First-principles data

HCOO adsorbed on (110)-oriented Mo precovered with ethylbenzene at 1.7 × 10¹⁴ molecules/cm² (1.75 nm² cell, PhEt: ethylbenzene) was studied in rev-vdW-DF2 (remark: this method missed its lab check on clean surfaces; the search may have missed a lower arrangement of the layer), where its formation energy (against H2O(g), CH4(g) and H2(g)) equals -0.26 eV.

Within DFT (r2SCAN), the Ir adatom on fcc Ir(311) (in a larger cell of 165 sites, ideal cut) (remark: not checked against measurements; uses lower magnetic states in which it wasn't relaxed) is found to have a formation energy (against the bulk) of 0.41 eV.

Within RPBE//rev-vdW-DF2, Ir(CH3)(CO)3 adsorbed on the Al/Ir termination of IrAl(110) (remark: the same calculation in rev-vdW-DF2 missed its lab check; some starts fell apart, so it may be short-lived) is found to have a formation energy (against Ir(s), CH4(g), H2O(g) and H2(g)) of 5.55 eV.

Within r²SCAN+rVV10//rev-vdW-DF2, adsorbed CCHCCCH(C)O on Ru(10-15) (remark: the same calculation in rev-vdW-DF2 missed its lab check) is found to have a formation energy (against CH4(g), H2O(g) and H2(g)) of 7.34 eV.

Within DFT (r2SCAN), interstitial O2 in an amorphous In–Ga–Zn oxide with atomic ratio In:Ga:Zn = 1:3:6 (avg. of sites next to voids, EC − EF = 0, ref. O2(g)) (remark: a learned potential made the glass; not checked against measurements, and a related check on crystals missed; without dispersion) is found to have a formation energy (charge 0) of 0.40 eV, a formation energy (charge -1) of -0.11 eV and a formation energy (charge -2) of -0.60 eV.

Co(CH2CHCH2)(CO) adsorbed on Co(0001) was studied in optB88-vdW//rev-vdW-DF2 (remark: the same calculation in rev-vdW-DF2 missed its lab check), where its formation energy (against Co(s), CH4(g), H2O(g) and H2(g)) equals 3.96 eV.

Within HISS, H_i near the a-HfO2/a-Al2O3 interface (amorphous HfO2 layer, 2.3 Å away from interface 2, bonded to 1 oxygen when the charge is +1 and to 2 hafnium when it is -1, Fermi level at the top of the valence band of amorphous HfO2, with respect to H2 molecules) (remark: one site in one model; not checked against measurements) is found to have a formation energy (charge +1) of -4.14 eV.

a substitutional fluorine impurity (F_O) in amorphous In-Ga-Zn-O of composition In:Ga:Zn = 1:1:2 (at an O site originally bonded to In at 2.04 Å, Zn at 2.07 Å, Zn at 2.10 Å, In at 2.17 Å, Fermi level at the conduction band minimum, against ½F2 and ½O2) was studied in DFT (r2SCAN) (remark: a learned potential made the glass; not checked against measurements; one site in one model; in a larger cell the conduction band may take its electrons), where its formation energy (charge -1) equals -0.23 eV.